[r2SCAN+rVV10] a-Ta₂O₅ surface with an areal OH density of 4.7 × 10¹⁴ cm⁻², reaction O-H* + O-Hf(C5H5)(NMe2)2* → (O)2Hf(C5H5)(NMe2)* + HNMe2 (later ligand exchange; following O-H* + HfCp(NMe2)3 → O-Hf(C5H5)(NMe2)2* + HNMe2; the grafted Hf is bonded to one O of the surface), 1.27 nm² cell (remark: one patch of a glass that a learned potential made; the starting surface has a lower form): saddle-point distance R(H···N) of the bond formed in the reaction = 1.30 Å, saddle-point distance R(Hf···O) of the bond formed in the reaction = 3.39 Å, saddle-point distance R(O···H) of the bond broken in the reaction = 1.19 Å, saddle-point distance R(Hf···N) of the bond broken in the reaction = 2.17 Å, saddle-point imaginary-mode frequency (lower bound) = 658 cm⁻¹